Relaxed structures from a DFT study of a regular Si-O bond near the interface of HfSiO4 on Si(001)

They can include metastable forms and reference structures, such as a clean host or a free molecule. Learned potentials proposed many of the starting structures, and made any amorphous part.

A reaction's end (FH5Hf19O88Si123), relaxed in HSE06:
236
Lattice="10.8885 0 0 0 10.8885 0 -1.2979 0.0441 32.6726" pbc="T T T"
O 1.181 3.897 0.075
O 3.579 6.78 0.1
O 9.23 1.382 0.152
Si 0.246 5.194 0.464
Si 4.813 5.743 0.464
Si 5.626 10.215 0.479
Si 8.101 2.463 0.638
Si 7.412 8.605 0.64
Si 10.336 0.306 0.703
Si 2.545 7.896 0.744
Si 2.254 2.843 0.75
Si 9.325 4.139 1.736
Si 6.481 1.197 1.774
Si 6.441 6.828 1.813
Si 3.83 4.097 1.898
Si 3.843 9.484 1.874
Si 9.177 9.518 1.882
Si 1.028 1.367 2.053
Si 1.097 6.684 2.067
Si 5.172 2.628 3.144
Si 7.875 5.43 3.088
Si 10.537 8.114 3.219
Si 2.451 10.83 3.23
Si 10.563 2.793 3.291
Si 5.112 8.094 3.292
Si 7.844 10.855 3.278
Si 2.491 5.365 3.377
Si 6.55 4.017 4.484
Si 3.796 1.322 4.569
Si 9.215 1.357 4.592
Si 9.178 6.751 4.56
Si 1.067 9.455 4.555
Si 6.491 9.47 4.619
Si 1.069 4.037 4.678
Si 3.81 6.752 4.686
Si 7.857 2.69 5.933
Si 5.202 5.348 5.922
Si 10.559 5.415 5.947
Si 5.127 10.841 5.948
Si 10.598 10.841 5.896
Si 2.426 2.635 5.967
Si 2.403 8.112 5.96
Si 7.847 8.094 5.954
Si 1.062 1.264 7.308
Si 6.507 1.312 7.283
Si 3.81 4.011 7.276
Si 9.222 4.026 7.304
Si 6.513 6.711 7.32
Si 1.038 6.756 7.301
Si 3.771 9.464 7.306
Si 9.24 9.47 7.26
Si -0.308 2.637 8.641
Si 5.149 2.655 8.64
Si 2.431 5.381 8.607
Si -0.318 8.108 8.643
Si 7.872 10.817 8.614
Si 7.867 5.357 8.682
Si 5.136 8.088 8.652
Si 2.401 10.784 8.674
Si 3.816 1.252 9.962
Si 9.205 1.275 10.003
Si 1.091 4 9.953
Si 6.489 3.996 10.032
Si 3.756 6.734 10.006
Si 9.228 6.739 10.003
Si 1.027 9.426 10.038
Si 6.541 9.439 9.989
Si 2.463 2.616 11.27
Si -0.28 5.355 11.296
Si 5.184 10.803 11.331
Si 7.823 2.596 11.38
Si 5.129 5.39 11.36
Si 2.394 8.069 11.395
Si 7.869 8.072 11.383
Si -0.36 10.778 11.37
Si 1.086 1.269 12.585
Si 9.219 4.011 12.615
Si 3.817 3.935 12.652
Si 1.032 6.663 12.733
Si 3.823 9.457 12.669
Si 6.492 1.217 12.8
Si 6.479 6.743 12.75
Si 9.183 9.425 12.796
Si -0.308 2.596 13.869
Si 2.4 5.196 13.981
Si 7.872 5.325 14.015
Si 2.478 10.868 13.952
Si 5.178 2.673 14.113
Si -0.315 8.038 14.108
Si 5.092 8.114 14.122
Si 7.758 10.691 14.236
Si 9.32 1.225 15.265
Si 0.952 3.923 15.312
Si 3.822 6.469 15.28
Si 1.27 9.376 15.261
Si 3.676 1.43 15.419
Si 9.065 6.763 15.446
Si 6.637 3.929 15.485
Si 6.317 9.415 15.772
Si -0.021 10.856 16.486
Si -0.557 5.168 16.555
Si 5.617 5.702 16.604
Si 2.708 7.997 16.589
Si 8.339 2.771 16.715
Si 1.958 2.404 16.788
Si 7.245 7.467 16.89
Si 4.793 0.106 16.954
O 9.307 4.029 17.116
O 1.095 1.015 17.156
F 4.201 8.259 17.238
H 10.147 10.161 17.581
H 2.639 10.896 17.683
O 0.221 5.81 17.802
O 1.801 7.923 17.906
O 3.431 10.35 17.854
H 5.139 5.338 17.962
O 8.186 1.967 18.095
O 5.371 1.066 18.177
O 2.18 2.946 18.3
O 7.596 7.515 18.501
Hf 0.565 7.108 19.187
Si 4.861 1.266 19.701
O -0.31 0.562 19.794
O 9.996 8.606 19.754
O 3.238 0.991 19.887
Hf 8.866 1.804 19.947
O 4.067 7.946 20.03
Hf 1.58 2.341 20.116
O 9.745 5.96 20.067
O 1.385 9.449 20.081
Hf 3.314 9.726 20.086
O -0.126 3.388 20.241
O 7.545 0.488 20.348
O 5.205 2.711 20.301
O 4.42 5.291 20.28
O 1.947 6.359 20.307
Hf 8.264 7.399 20.367
Si -0.141 9.938 20.4
O 8.302 3.693 20.469
O 5.251 10.754 20.531
Si 3.502 6.573 20.704
Si 9.659 4.478 20.783
O 2.779 3.474 21.111
Si 4.334 3.878 21.058
O 7.634 9.103 21.298
Si 6.67 10.483 21.482
O 7.1 6.343 21.71
O 1.403 1.167 21.97
O -0.433 9.98 21.988
O 9.353 1.724 22.128
O 3.168 9.965 22.148
O 3.609 6.801 22.279
O 9.882 4.83 22.357
O 9.321 7.492 22.383
O 4.951 4.087 22.568
O 5.749 9.349 22.6
O 6.946 0.667 22.705
Si 2.675 0.51 22.803
O 3.85 1.555 22.962
Si 8.057 1.765 23.157
Hf 7.381 8.11 23.208
Hf -0.169 0.461 23.301
Si 9.68 6.169 23.255
O 7.367 3.202 23.419
Hf 6.624 5.157 23.389
Hf 4.178 8.31 23.389
O 5.756 7.073 23.918
O 8.286 6.071 24.124
O 2.127 8.091 24.077
O 1.854 0.176 24.165
O 0.096 6.278 24.171
Hf 4.639 2.83 24.258
O 8.947 1.084 24.376
O 7.851 9.255 24.674
Si 1.368 6.914 24.914
O -0.217 10.086 24.942
O 5.671 1.384 25.048
O 5.684 4.501 25.22
O 3.988 9.337 25.213
O 2.454 5.76 25.269
O 3.059 3.228 25.36
Hf 1.756 9.524 25.745
Hf 8.895 10.404 25.817
O 0.961 7.774 26.218
Si 2.546 4.477 26.25
Si 5.926 1.172 26.605
Si 4.538 9.357 26.74
O 7.464 0.758 26.932
O -1.043 1.231 26.994
O 1.092 4.325 26.967
O 5.64 8.226 27.093
O 5.096 10.805 27.133
O 5.635 2.573 27.314
Hf 5.737 4.501 27.271
O 1.193 10.677 27.253
O 8.994 9.246 27.423
O 3.603 4.688 27.489
O 3.167 9.187 27.557
O 7.652 4.761 27.784
Si 0.214 0.824 27.866
O 1.147 2.056 28.43
Si 5.803 7.713 28.647
Hf 8.417 1.136 28.705
O 5.202 6.203 28.683
Hf 0.612 4.127 28.808
O 9.584 3.237 28.926
Si 8.488 8.939 28.916
Si 8.663 4.623 29.034
O 7.39 7.737 29
O 3.563 0.893 29.105
O -0.909 5.632 29.092
O -0.582 0.348 29.224
O 7.856 10.306 29.491
Si 2.326 1.73 29.607
O 5.275 3.868 29.568
O 4.912 8.625 29.612
Hf 3.686 5.082 29.732
O 1.626 5.742 29.672
Hf 3.347 9.826 29.707
O 7.173 2.114 29.789
O -1.076 8.533 29.831
O 2.419 3.341 29.922
O 1.622 8.799 29.955
O 7.74 4.57 30.374
Hf 0.175 7.03 30.43
Si 6.557 3.427 30.457
O 1.597 0.672 30.608
Hf 0.202 10.108 30.758
O 3.982 5.383 31.621
O 3.843 10.269 31.606
O -0.936 6.084 31.744
H 6.528 8.241 31.944
O 6.117 3.177 31.98
O 0.411 8.417 32.078
O -1.04 10.766 32.07
H 1.646 2.183 32.325
